Simulation summary

Compound; Space group; Case; Functional; Remark; Result
RbAgHgSe2 (rubidium silver mercury selenide); C2/m, No. 12; -; DFT (PBEsol); -; volume 29 A^3/atom
Sc2TeSe; R-3m; neutral Se interstitial, 28-atom cell, from the pure elements; PET-MAD-S 1.6 (machine-learned potential); -; ΔEf 2.1 eV
(11-20)-oriented Cd4HgSTe4 surface; R3m, No. 160; 4.5 Å thick film; EV93; -; ionisation energy 5.1 eV
PbTi2O5; Pmmn; (100) surface, 3.7 Å film; hybrid DFT (HSE06); -; "mean distance to the closest neighbouring atom 1.825 angstrom; film thickness measured between the outermost atomic centers 3.201 angstrom; closest atom–atom distance 1.721 angstrom"
Mg2Y2Cu; Ibam; -; PET-OMat-S (machine-learned potential); -; lowest zone-centre optic mode frequency (negative when imaginary) 61.84 cm^-1
Cu-Sn compound Cu8Sn; I4/mmm, No. 139; neutral vacant Cu site (next to 10 Cu and 2 Sn), 27-atom cell, Cu-rich growth conditions; hybrid DFT (HSE06); doubtful: it includes the strain energy of another functional's geometry; ΔEf 0.6 eV
(100)-oriented GaAl2AsSb2 surface; I-4m2, No. 119; 4.2 Å thick film; DFT (PBEsol); -; surface energy per unit area 0.5 J m-2
Cr-Ir-Ni compound CrIrNi; P2_1/m, No. 11; -; vdW-DF-cx; -; density of electronic states g(E) within roughly 0.2 eV on either side of the Fermi level 0.807 states/eV per atom
Ni-Pd-Au-In compound NiPd3Au3In2; Cm, No. 8; -; DFT (r2SCAN); -; volume 16 A^3/atom
Ta-Nb compound Ta8Nb5; P-1, No. 2; neutral vacant Ta site (site 3 of 4), 26-atom cell, Ta-rich growth conditions; hybrid DFT (HSE06); doubtful: it includes the strain energy of another functional's geometry; ΔEf 3.6 eV
Cr15Sb; Cm; middle pair; DFT (r2SCAN); -; density of electronic states g(E) within roughly 0.4 eV on either side of the Fermi level 0.878 states/eV per atom
Cd4Zn2Se5Te; P3m1, No. 156; neutral Cd on the Zn site (next to 4 Se), 36 atoms per supercell, pure elements as reference; DFT (r2SCAN); -; ΔEf -0.1 eV